DFT-r2SCAN predicts that MnNiRhSn in F$\bar{4}$3m, no. 216 has a ρ of 9.50 g cm⁻³.
r2SCAN+rVV10 predicts that O$_{3}$SnTi in I4/m, no. 87 has a ρ of 5.06 g cm⁻³.
r2SCAN+U gives monoclinic BaNiRuO6 in C2 a ρ of 5.13 g cm⁻³.
DFT-r2SCAN predicts that Al$_{3}$La$_{6}$Ni$_{4}$RuSn in P$\bar{6}$m2, no. 187 has a ρ of 6.67 g cm⁻³.
DFT-r2SCAN predicts that CuGe$_{8}$La$_{4}$ in Pmm2, no. 25 has a ρ of 6.52 g cm⁻³.
r2SCAN+rVV10 gives GeSe2 in Ibam (remark: elastically unstable) a ρ of 4.40 g cm⁻³. In the lab, GeSe2 (layered, α-GeS2 type, P21/c) shows a density of 4.39 g/cm³.
r2SCAN+rVV10 gives Mo$_{2}$Se$_{2}$Te$_{4}$V in P3m1, no. 156 a ρ of 6.81 g cm⁻³.
DFT-r2SCAN gives Ba$_{4}$BiO$_{8}$Sb in Cmmm, no. 65 a ρ of 6.76 g cm⁻³.
DFT-r2SCAN predicts that B$_{2}$Co$_{8}$YZr in Cmmm, no. 65 has a ρ of 7.76 g cm⁻³.
DFT-r2SCAN gives CaSn$_{3}$Zn$_{4}$ in P4/mmm, no. 123 a ρ of 5.96 g cm⁻³.
r2SCAN+U gives FeNb$_{2}$O$_{9}$Sr$_{3}$ in P$\bar{1}$, no. 2 a ρ of 5.50 g cm⁻³.
DFT-r2SCAN gives Ca2Pt4ZnSn3 in P-4m2 (remark: elastically unstable) a ρ of 10 g cm⁻³.